First-principles data

Crystal & Space group & System & Method & Remark & Energy of formation [eV] \\
\hline
gamma-lead tetragermanate & - & neutral interstitial H, 28-atom cell, from the pure elements & optB88-vdW & doubtful: it includes the strain energy of another functional's geometry & 1.27 \\
Al2PdPtLa & P4/nmm, No. 129 & neutral Pt-site vacancy, 30-atom cell, from the pure elements & r2SCAN & - & 3.51 \\